DFT results

With r²SCAN with semicore states, we obtain for an O atom (bonded to 1 In, 1 Ga and 1 Zn at 1.86 to 2.09 Å) in amorphous InGaZnO4 (cooled at 3 K/ps) (defect-free, quenched sample 1) (remark: such values missed their lab check; a learned potential made the glass) a ¹⁷O quadrupolar coupling constant C_Q of 4.96 MHz.